DFT results

When a Pt-for-Ni substitution in Sc4Ni2ZnGa intermetallic [R-3m] (1 in 8) is calculated with r²SCAN, the electronic density of states near the Fermi level (within about 0.4 eV) is 0.628 states/eV per atom.
We ran PBEsol on CaIrGaAl intermetallic [R3m] and found that its electronic density of states near the Fermi level (within about 0.4 eV) is 0.425 states/eV per atom.
We ran PBEsol on a neutral Cu vacancy (12-fold site) in copper germanide (Cu2Ge) [P4/nmm] (24-atom cell) and found that its electronic density of states near the Fermi level (within about 0.4 eV) is 0.338 states/eV per atom.
We ran r2SCAN+D3(BJ)+SOC on a neutral Ga vacancy in Sc4AuZnGa2 intermetallic [R-3m] (32-atom cell) and found that its electronic density of states near the Fermi level (within about 0.4 eV) is 0.660 states/eV per atom.
When a neutral Al vacancy in zirconium aluminum oxide (Zr6AlO) [R-3] (32-atom cell) is calculated with SG4, the electronic density of states near the Fermi level (within about 0.4 eV) is 1.026 states/eV per atom.
When a P-for-As substitution (site 2 of 3) in strontium magnesium copper arsenide (Sr2MgCu3As4) [P-4m2] (1 in 16) is calculated with HSE12, the electronic density of states near the Fermi level (within about 0.4 eV) is 0.086 states/eV per atom.
When a neutral Pt vacancy in RuPtAgAl intermetallic [F-43m] (32-atom cell) is calculated with PBEsol, the electronic density of states near the Fermi level (within about 0.4 eV) is 0.876 states/eV per atom.
We ran HSE06 on MnGaIn intermetallic [Amm2] and found that its electronic density of states near the Fermi level (within about 0.4 eV) is 0.358 states/eV per atom, its spin polarization around the Fermi energy is -16.08 % and its largest atomic spin magnetic moment is 4.111 μB.
We ran mBEEF on a neutral W antisite on the Se site (site 6 of 6) in a sheet of palladium zirconium tungsten selenide (PdZrWSe6) (27-atom cell) and found that its electronic density of states near the Fermi level (within about 0.4 eV) is 0.283 states/eV per atom.
When Ta substituting for Sc (next to 7 Ga) in Sc4PdGa3 [Pmm2] (1 in 16) is calculated with r2SCAN+SOC, the electronic density of states near the Fermi level (within about 0.4 eV) is 0.699 states/eV per atom.
When a neutral Se vacancy in Cr5Te6Se2 [C2/m] (26-atom cell) is calculated with r²SCAN, the electronic density of states near the Fermi level (within about 0.4 eV) is 0.313 states/eV per atom, the spin polarization around the Fermi energy is 68.46 %, the total spin moment per cell is 30.18 μB and the largest atomic spin magnetic moment is 3.434 μB.
We ran PBEsol on Ni5Al3 intermetallic [Pbam] and found that its electronic density of states near the Fermi level (within about 0.4 eV) is 0.450 states/eV per atom.